{"compound": "Re(0001) on MgWO4(−111) (wolframite structure)", "method": "r²SCAN+rVV10", "remark": "this method failed a lab check: a work of adhesion's change between two substrates", "W_sep [J m⁻²]": 1.42, "metal–substrate work of adhesion W_a (not exceeding 2σ_metal) [J m⁻²]": 1.42, "contact angle [°]": 124}
{"compound": "cubic CoSi2(111)/β-Zr2N2S(0001) junction", "method": "r²SCAN+rVV10", "remark": "this method failed a lab check: work of separation", "W_sep [J m⁻²]": 2.81}